Computed values

revTPSS gives CaPAsO6 (space group P312) (on the lattice of CaSbAsO6) an electron effective mass m* of 0.45 m_0. r²SCAN+D3(BJ) predicts that C10H14O4Pt (space group P-1) (-2.4% biaxial strain in the (001) plane, other dimensions held) has a strain energy per atom of 1.211 meV atom⁻¹ and a ⟨σ∥⟩ (tension positive) of -1.004 GPa.